DFT results

[DFT-PBEsol] ordered Mg0.5Cd0.5S0.5Se0.5 (space group No. 156), P = 3 GPa: volume per atom = 24 Å3/atom